Al4InAg3La2 (No. 115) / r2SCAN / interband ε2 (0.5 eV): 53 / interband ε2 (0.75 eV): 27 / interband ε2 (1 eV): 20 / interband ε2 (1.25 eV): 20 / interband ε2 (1.5 eV): 18 / interband ε2 (2 eV): 20
Pd5Sr2P2 (No. 123) / r2SCAN / interband ε2 (0.5 eV): 53 / interband ε2 (0.75 eV): 39 / interband ε2 (1 eV): 33 / interband ε2 (1.25 eV): 24 / interband ε2 (1.5 eV): 22 / interband ε2 (2 eV): 17
Ni2UP2 (No. 139) / r2SCAN / interband ε2 (3 eV): 12 / interband ε2 (5 eV): 9.5
Ga4Au3MgBa2 (No. 115) / r2SCAN / interband ε2 (0.5 eV): 64 / interband ε2 (0.75 eV): 32 / interband ε2 (1 eV): 24 / interband ε2 (1.25 eV): 21 / interband ε2 (1.5 eV): 21 / interband ε2 (2 eV): 16
In4IrCa (No. 63) / r2SCAN / interband ε2 (3 eV): 11 / interband ε2 (5 eV): 5.9
IrRh2Ti3 (No. 123) / r2SCAN / interband ε2 (0.5 eV): 84 / interband ε2 (0.75 eV): 33 / interband ε2 (1 eV): 27 / interband ε2 (1.25 eV): 28 / interband ε2 (1.5 eV): 28 / interband ε2 (2 eV): 24
Sn2AlPt2RhY3 (No. 38) / r2SCAN / interband ε2 (0.5 eV): 23 / interband ε2 (0.75 eV): 12 / interband ε2 (1 eV): 15 / interband ε2 (1.25 eV): 18 / interband ε2 (1.5 eV): 18 / interband ε2 (2 eV): 18
Ca8P5Se (No. 82) / r2SCAN / interband ε2 (3 eV): 9.1 / interband ε2 (5 eV): 8.2
Ag2Mg3Ba2 (No. 12) / r2SCAN / interband ε2 (0.5 eV): 70 / interband ε2 (0.75 eV): 58 / interband ε2 (1 eV): 37 / interband ε2 (1.25 eV): 25 / interband ε2 (1.5 eV): 18 / interband ε2 (2 eV): 11
BiSr3Se4 (No. 139) / r2SCAN+rVV10 / interband ε2 (0.5 eV): 0.65 / interband ε2 (0.75 eV): 0.23 / interband ε2 (1 eV): 0.15 / interband ε2 (1.25 eV): 0.08 / interband ε2 (1.5 eV): 0.04 / interband ε2 (2 eV): 0.02
Ni3BaGe2 (No. 12) / r2SCAN / interband ε2 (3 eV): 7.9 / interband ε2 (5 eV): 6.4
SnGa3Ni4Ba2 (No. 115) / r2SCAN / interband ε2 (0.5 eV): 66 / interband ε2 (0.75 eV): 52 / interband ε2 (1 eV): 36 / interband ε2 (1.25 eV): 27 / interband ε2 (1.5 eV): 20 / interband ε2 (2 eV): 13
Ba2Pt4ZnSn3 (P-4m2) / r2SCAN / interband ε2 (3 eV): 7.4 / interband ε2 (5 eV): 6.0
Zn6AgHf2 (No. 191) / r2SCAN / interband ε2 (3 eV): 15 / interband ε2 (5 eV): 7.0
Bi2Nb3S6 (P63/mcm) / r2SCAN / interband ε2 (3 eV): 11 / interband ε2 (5 eV): 11
elemental manganese (Mn) (No. 217) / r2SCAN / interband ε2 (3 eV): 14 / interband ε2 (5 eV): 8.7
TaNi6Sn (P4/mmm) / r2SCAN / interband ε2 (0.5 eV): 19 / interband ε2 (0.75 eV): 42 / interband ε2 (1 eV): 70 / interband ε2 (1.25 eV): 51 / interband ε2 (1.5 eV): 52 / interband ε2 (2 eV): 27
Sc4Ag2ZnIn (R-3m) / r2SCAN / interband ε2 (3 eV): 8.0 / interband ε2 (5 eV): 6.8
CuPt6Co (No. 225) / r2SCAN / interband ε2 (0.5 eV): 95 / interband ε2 (0.75 eV): 114 / interband ε2 (1 eV): 80 / interband ε2 (1.25 eV): 49 / interband ε2 (1.5 eV): 32 / interband ε2 (2 eV): 22
Ir3Se8 (No. 148) / r2SCAN / interband ε2 (0.5 eV): 3.2 / interband ε2 (0.75 eV): 3.1 / interband ε2 (1 eV): 7.3 / interband ε2 (1.25 eV): 6.1 / interband ε2 (1.5 eV): 6.1 / interband ε2 (2 eV): 10
YHf3Ru4 (R-3m) / r2SCAN / interband ε2 (3 eV): 15 / interband ε2 (5 eV): 13
CuPd2Ni (No. 123) / r2SCAN / interband ε2 (0.5 eV): 77 / interband ε2 (0.75 eV): 50 / interband ε2 (1 eV): 38 / interband ε2 (1.25 eV): 31 / interband ε2 (1.5 eV): 28 / interband ε2 (2 eV): 19
BiY6As3P2 (No. 12) / r2SCAN+rVV10 / interband ε2 (3 eV): 10 / interband ε2 (5 eV): 9.3
Pd5Cu6Au (Cmmm) / r2SCAN / interband ε2 (3 eV): 9.7 / interband ε2 (5 eV): 5.9